r²SCAN with half a core hole run on InGaZnO4 (amorphous, low density, 5.24 g/cm³), O atom (neighbours Ga at 1.83 Å (which has 4 O), In at 1.99 Å (4 O), Zn at 2.04 Å (4 O); 2.85 Å from the defect) at an O vacancy (charge 0; the missing O was bonded to 2 In and 1 Zn; nearest metals In at 1.8 Å, Zn at 2.1 Å, In at 2.5 Å, Ga at 3.1 Å and Ga at 3.6 Å) (remark: such values missed their lab check; a learned potential made the glass) finished: O K-edge absorption onset shift relative to the same atom without the defect = -0.69 eV, shift in the center of gravity of the O K-edge absorption relative to the same atom without the defect = -0.10 eV